Calculated properties

When the band of the Si-O stretch of OH bonded to Si (mixed with the bend of OH bonded to Si; motion of the slab's own bonds; the higher in wavenumber of 2 such; 4 modes per cell) on α-cristobalite SiO$_2$(101) surface with 4.9 single silanol groups per nm² (1.6 nm² cell) is calculated with rev-vdW-DF2 (remark: such values missed their lab check in r2SCAN+rVV10), the intensity-weighted band center in the harmonic approximation is 936 1/cm.

We ran r2SCAN meta-GGA on Cl_Si at the CoSi$_2$(111)/Ru(0001) coincidence interface (Si-terminated CoSi$_2$) (substituting for Si 2.5 Å from the interface plane, one solute atom per 0.86 nm², matched at 7:13 surface cells, rotated by 5.2°, Ru strained by 2% and 2%) (remark: not checked against measurements; an idealized interface, with no sites tried inside the Ru) and found that its segregation energy relative to a substitutional site in bulk CoSi$_2$ (negative = favorable segregation) is -0.09 eV.

When rock-salt-structured CaO with Ca-site Sr substitution (2 in 16 f.u.) (one quasi-random cell, stress-free, space group Fmmm, pseudocubic axes a ≤ b ≤ c, single domain at 0 K and fixed strain) is calculated with DFT (PBEsol) (remark: not checked against measurements), the dielectric constant along c between fields of ±1 MV/cm is 17.3, the c-axis induced polarization at E = 1 MV/cm is 1.44 μC cm⁻² and the stored energy density at 1 MV/cm along the c axis is 0.73 J/cm³.

We ran a mean-field microkinetic model on r²SCAN+rVV10//rev-vdW-DF2 (worse than guessing on published processes) on a thermal ALD process for MoSi$_2$ with a MoBr$_4$ dose, then a SiH$_3$N(CH$_3$)$_2$ dose, on Mo/Si-terminated tetragonal MoSi$_2$(110) (doses: 10 Pa for 2 s then 100 Pa for 10 s, with 5 s purges) (remark: this model missed its lab check; growth from the precursor alone may be false; saturation is unsure, as dense layers rebuild the surface; no growth of MoSi2; that may be false, as this functional puts deposition too far uphill) and found that its net GPC (Mo, 100 °C) is 0.00 atoms/nm², its net GPC (Si, 100 °C) is 0.00 atoms/nm², its net GPC (Mo, 200 °C) is 0.00 atoms/nm² and its net GPC (Si, 200 °C) is 0.00 atoms/nm².

We ran rev-vdW-DF2 on conversion of adsorbed Mo((CH$_3$)$_3$CN)2(N(CH$_3$)$_2$)2 into Mo((CH$_3$)$_3$CN)2(CH$_3$NCH$_2$)(N(CH$_3$)$_2$)* plus adsorbed H on Mo(110), CH$_3$ precoverage 5.7 nm⁻² (1.75 nm² cell) (remark: this method missed its lab check on clean surfaces' barriers; getting through the layer probably has a higher barrier) and found that its forward barrier E$_a$,fwd, referenced to the adsorbed reactant is 0.94 eV and its apparent activation barrier, referenced to the gas-phase reactant is 0.11 eV.

When an In atom (bonded to 6 O; 3.70 Å from the defect) at an O vacancy holding one H (charge -1; as H on metal; the missing O was bonded to 2 In and 2 Zn; nearest metals Zn at 1.8 Å, Zn at 2.0 Å, In at 2.1 Å, In at 2.6 Å and Zn at 3.8 Å) in amorphous-phase InGaZnO$_4$ is calculated with HSE06 on r²SCAN geometries (remark: such values missed their lab check, which had only other elements; a learned potential made the glass; it may ionize in a larger cell; metals trap two of the electrons, and in HSE06 such forms are almost never as stable as charge +1), the C_Q (e²qQ/h) of ¹¹⁵In is -101 MHz.

When Zn$_{\mathrm{C}}$ in diamond (C) (charge 0, spin 1, about C2v symmetry, nucleus: Zn with 4 C at 1.78 to 1.84 Å, part of the defect, 1.84 Å from the atom with the most spin) is calculated with DD-PBE0 on HSE06 geometries, the quadrupole coupling constant of ⁶⁷Zn is -75.0 MHz and the ∫(ρ↑ − ρ↓) dV over the atom's Voronoi cell is 0.249 electrons.

We ran HSE06 (relaxed in HSE06) on O_i in a-In-Ga-Zn-O (In:Ga:Zn = 2:1:2) (at a site where it rests at charge 0 as a peroxide ion, with O bonded to Ga at 2.12 Å, In at 2.23 Å, and O bonded to Ga at 1.94 Å, Zn at 1.97 Å) (remark: a learned potential made the glass; not checked against measurements, and a related check on crystals missed; one site in one model; the glass itself moved as HSE06 relaxed it) and found that its (0/2-) defect level above the top of the valence band is 1.44 eV.

When Zn$_{\mathrm{Al}}$–C$_{\mathrm{Al}}$ in alpha-Al$_2$O$_3$ (charge +1, spin 1/2, about C1 symmetry) is calculated with DD-PBE0 on HSE06 geometries, the sum of Al atomic spin populations is -0.01 electrons, the sum of C atomic spin populations is 0.00 electrons, the sum of O atomic spin populations is 1.00 electrons and the sum of Zn atomic spin populations is 0.01 electrons.

When the dissociation of adsorbed CH$_3$CH$_2$CH$_2$C into adsorbed CH$_3$CH$_2$CHC and H on Ni/Si-terminated NiSi(010) (b < a < c setting) is calculated with RPBE//rev-vdW-DF2, the forward barrier E$_a$,fwd, referenced to the adsorbed reactant is 0.70 eV.

We ran r²SCAN+rVV10 on one rhenium atom on an unsupported 1T-HfSe$_2$ monolayer with two selenium vacancies, one on each side, at the closest possible distance (at the transition state for passing through) (remark: the spin state depends on the k-mesh) and found that its atomic moment of rhenium by Hirshfeld analysis is 0.08 μB and its net spin magnetization is 1 μB.

We ran DD-RSH-CAM on Ta on Zr's site in ZrSiO4 in I41/amd (remark: this method missed its lab check) and found that its most positive stable charge is 1 e.

We ran harmonic transition-state theory on optB88-vdW//rev-vdW-DF2 on the reaction H2O2* → 2 OH* on Rh(111) precovered with 1.9 (MeCp) per nm² (1.57 nm² cell) (remark: the same calculation in rev-vdW-DF2 missed its lab check on clean surfaces' barriers) and found that its base-10 logarithm of the forward reaction rate constant in s⁻¹ at 200 °C is 13.0, its base-10 logarithm of the forward reaction rate constant in s⁻¹ at 300 °C is 13.0, its base-10 logarithm of the forward reaction rate constant in s⁻¹ at 400 °C is 13.1 and its log10 of the site-normalized backward rate constant in s⁻¹ at unit coverages, 300 °C is -10.8.

We ran rev-vdW-DF2 on Ni(CH2CHCH2)Cp adsorbed on Al-terminated NiAl(100) (remark: this method missed its lab check on binding energies) and found that its harmonic ΔG$_{ads}$ at 200 °C, 10 Pa is -2.36 eV, its harmonic ΔG$_{ads}$ at 300 °C, 10 Pa is -2.07 eV and its harmonic ΔG$_{ads}$ at 400 °C, 10 Pa is -1.77 eV.

We ran r²SCAN with HSE06 band edges on Cr$_{\mathrm{i}}$ in ordered In$_{0.25}$Al$_{0.75}$P in P$\bar{4}$3m (an ordered alloy) (remark: a lower state may be missing) and found that its zero-phonon transition energy for electron capture by the q = +2 defect is 2.06 eV, its lattice relaxation energy for electron capture by the +2 charge state is 0.23 eV and its full width at half maximum of the emission band at 300 K for electron capture at charge +2 is 0.28 eV.

When ferroelectric Pca21-phase ZrO$_2$ with uncompensated V_O (1.56% of O sites) ((111) film at +2% biaxial strain, Zr32O63 cell, uniform polarization reversal through the tetragonal structure) is calculated with r²SCAN+rVV10, the transition-state volume per cation is 34.48 Å^3 and the calculated E$_g$ (at the transition state) is 1.70 eV.

When Y$_{\mathrm{Hf}}$–P$_{\mathrm{Si}}$ in hafnon (HfSiO$_4$) (in its lowest form at each charge) is calculated with r2SCAN meta-GGA (remark: not checked against measurements), the V$_{rel}$ (q = 0) is 6.8 Å^3, the slope of the defect formation energy versus biaxial strain in the (001) plane (tensile positive) for charge state 0 is -186 meV/% and the strain derivative of the defect formation energy under uniaxial tension along [100], charge state 0 is -88 meV/%.

We ran LAK on r²SCAN geometries on an In atom (bonded to 5 O; 3.91 Å from the defect) at interstitial H (charge +1; as a hydroxyl; nearest metals Zn at 2.4 Å, Zn at 2.4 Å, Zn at 2.4 Å, Zn at 2.6 Å and In at 2.7 Å) in amorphous indium gallium zinc oxide with an atomic ratio of In:Ga:Zn = 1:1:4 (remark: such values missed their lab check, which had only other elements; a learned potential made the glass; includes a lasting rearrangement of the glass) and found that its C_Q (e²qQ/h) of ¹¹⁵In is -179 MHz.

We ran ωB97X-D3(BJ) on the transition state of the gas-phase ligand metathesis of ReF$_6$ with AlH$_3$ yielding ReHF$_5$ and AlH$_2$F (doublet path, step 2 of 2) and found that its Re–F distance (bond broken in the reaction) is 2.22 angstrom, its Mayer bond order of the Re–F bond broken in the reaction is 0.30, its Al–H distance (bond broken in the reaction) is 2.04 angstrom, its Mayer bond order of the Al–H bond broken in the reaction is 0.15, its r(Re–H) for the bond made in the reaction is 1.67 angstrom and its Re-H MBO (bond formed on reaction) is 0.79.

We ran optB88-vdW//rev-vdW-DF2 on CH$_2$N* → CH$_2$* + N* on Co/Si-terminated CoSi$_2$(110) (remark: the same calculation in rev-vdW-DF2 missed its lab check) and found that its forward barrier E$_a$,fwd, referenced to the adsorbed reactant is 1.31 eV.

When the vanadium silicide VSi$_2$ in P6$_2$22 (C40 structure, in tension along [2-1-10], other stresses relaxed) is calculated with r2SCAN meta-GGA (remark: run without spin, though a magnetic state lies lower at the highest stress), the true axial stress σ$_t$ under 15% tensile strain is 30.4 GPa, the true axial stress σ$_t$ under 17.5% tensile strain is 31.2 GPa, the true axial stress σ$_t$ under 20% tensile strain is 31.1 GPa and the true axial stress σ$_t$ under 22.5% tensile strain is 30.4 GPa.

When an O vacancy near the interface of nitrided SiO2 on the polar faces of 4H-SiC (0.6 Å into the amorphous SiO2 from interface 2, the C face, (000-1), of 4H-SiC against nitrided SiO2, total charge +1, reaction: among the atoms of Si-H-C, a step that breaks C-H and forms C-Si and O-H) is calculated with r2SCAN meta-GGA (remark: one path at one site in one model; a more direct path may be much lower; not checked against measurements), the forward reaction barrier is 1.24 eV.

We ran RPBE on F at the Σ13 (510)[001] symmetric tilt grain boundary in bcc W (one solute atom per 0.77 nm²) (remark: the same calculation in r2SCAN missed its lab check) and found that its impurity segregation energy from substitutional solution in bulk tungsten, energetically most favourable site (negative if bound) is -3.36 eV.

We ran RPBE on rescaled r²SCAN geometries on N trapped at a vacancy of Ti in TiC in Fm-3m (remark: not checked against measurements; the lowest interstitial has a host atom off its site, which may take a high barrier to reach; in the undisturbed crystal it would dissolve less, bind to vacancies much more strongly and perhaps move faster; the lone vacancy reconstructs, with host C displaced off the lattice sites) and found that its common logarithm of the vacancy content per matrix atom that puts half of the N in N–vacancy complexes at 100 °C is -37.2, its common logarithm of the vacancy content per matrix atom that puts half of the N in N–vacancy complexes at 400 °C is -20.2 and its common logarithm of the vacancy content per matrix atom that puts half of the N in N–vacancy complexes at 800 °C is -12.4.

We ran CCSD(T)//ωB97X-D3(BJ) on the gas-phase dissociative electron attachment e⁻ + ZnCpCl → ZnCl + Cp⁻ (remark: not checked against measurements) and found that its 0 K thermochemical threshold energy is 1.43 eV.

We ran r²SCAN+rVV10 on the band of the antisymmetric C-H stretch of CH2 bonded to C and N (the lower in wavenumber of 2 such; one mode per cell) at the reacting site after the step Hf(NEtMe)4 → Hf(NEtMe)3* + NEtMe* on bare buckled-dimer Ge(100)-p(2×2) surface (1.3 nm² cell) (remark: the product may have lower forms) and found that its harm. freq. is 2955 1/cm, its anharmonic wavenumber estimated from a Morse potential is 2819 1/cm and its harmonic wavenumber with deuterium substituted for hydrogen is 2190 1/cm.

We ran RPBE//rev-vdW-DF2 on Zn(C$_2$H$_5$)$_2$* on Ir(111) bearing 2.5 pre-adsorbed N,N′-dimethylacetamidinate (Me-amd) ligands per nm² (1.61 nm² cell, Me-amd: N,N'-dimethylacetamidinate) (remark: the same calculation in rev-vdW-DF2 missed its lab check on clean surfaces; an adsorbed state may be short-lived; it may split as it lands; the clean surface's cell may differ in width) and found that its adsorption energy relative to that on the clean surface (positive = destabilized) is 1.07 eV.

We ran r²SCAN+rVV10//rev-vdW-DF2 on the reaction cyclo[CH2CH2CH2CH2CH2CH2CH2CH2]* → cyclo[CH2CH2CH2CH2CH2CH2CH2CH]* + H* on Al/Cu-terminated θ-CuAl2(101) (remark: not checked against measurements) and found that its energy change of the surface reaction, each species adsorbed on its own is -0.06 eV.

We ran RPBE at r²SCAN's lattice on Si$_{\mathrm{Al}}$–Be$_{\mathrm{Al}}$ in aluminum nitride AlN (charge +1, Cs symmetry, atom: the defect's Be, with 3 N as neighbours) and found that its highest local vibrational mode (LVM) frequency with only this atom allowed to move is 660 1/cm.

We ran HSE06 hybrid DFT on Ir$_{\mathrm{Zr}}$ in monoclinic ZrO$_2$ in P2$_1$/c (net spin 1 μB at charge 0 and 0 μB at charge -1) and found that its mass-weighted structural difference ΔQ = (Σ m$_i$ ΔR_i²)^½ between charge states 0 and -1 is 1.51 amu^½ Å and its maximum ionic displacement between the 0 and -1 charge states is 0.10 angstrom.

When a surface Si atom (bonded to 3 Si and 4 Ti, and to C of the adsorbate; level with the adsorbate-free surface's top heavy atom) beside intact adsorbed HCHO on clean (001)-oriented C54 TiSi$_2$ surface (coverage 0.64 per nm²) is calculated with r²SCAN+rVV10 (remark: the thin slab distorts; the surface is metastable, as it has a lower form), the shortest Si–Si bond is 2.54 angstrom, the largest bond length d(Si–Si) is 2.59 angstrom, the d$_{min}$(Si–Ti) is 2.63 angstrom, the maximum bond distance r$_{max}$(Si–Ti) is 2.96 angstrom and the Si(surface)-C(adsorbate) bond distance is 1.96 angstrom.

We ran HSE06 hybrid DFT on Cr on B's site in cubic BAs in F-43m (in its lowest form at each charge) (remark: a charge isn't stable at this strain; not checked against measurements) and found that its ε(+1/0) − E$_{VBM}$ at +2% (001) biaxial strain, lowest-energy orientation is -0.001 eV.